Calculated properties

Formula; Space group; Case; Theory; Remark; Result; expt.
chalcopyrite zinc germanium arsenide; I-42d, no. 122; -; LDA; -; formation energy -0.14 eV/atom; formation enthalpy -73.2 kJ/mol
ZrTi2Zn2Sn2; Fmmm, no. 69; -3% equibiaxial strain in (010); PBE; -; "longest distance from Ti to its first shell of neighbours 2.818 Å; strain normal to the (010) plane 1.437 %"; -
Cs2LiCoF6; R-3m, no. 166; +2% equibiaxial strain in (0001); PBE; -; largest spin moment on one atom 3.097 μB; -
magnesium tin nitride (MgSnN2); R3m, no. 160; -; LDA; -; volume 13.7 Å³/atom; -
GaBiO4; P3121, no. 152; -; PBE; -; theoretical band gap 0.98 eV; -
Mg3ZnS4; P4/mmm, no. 123; under 6 GPa; PBE; doubtful: it includes the strain energy of another functional's geometry; enthalpy relative to the R-3m structure -2.14 meV/atom; -
W4GaS8; F-43m; -0.75% biaxial strain in the (001) plane; PBE; -; volume 18.0 Å³/atom; -
Cd2Cl3Br; P-6m2, no. 187; -; HSE06+D4; -; theoretical smallest direct gap 2.400 eV; -